Calculated properties

Calculations on L10 FeNi in P4/mmm ([110] axis strained by -3%, remaining dimensions unchanged) with EAM (force field) (remark: without LO-TO splitting) yield a top optical phonon of 567 cm-1.

With GFN1-xTB (tight binding), we obtain for Ga4P2AsSb in R3m (on the lattice of In4P2AsSb) a bulk modulus of 27 GPa.

With AM05, we obtain for In10GaPb in C2 a volume of 26 Å³/atom.

Calculations on cubic CsSnBr3 in Pm-3m with r²SCAN yield a shear modulus (Hill average) of 9.90 GPa, a Young's modulus (Hill average) of 25.85 GPa, an elastic constant C11 of 50.57 GPa, an elastic constant C12 of 7.87 GPa and an elastic constant C44 of 5.58 GPa.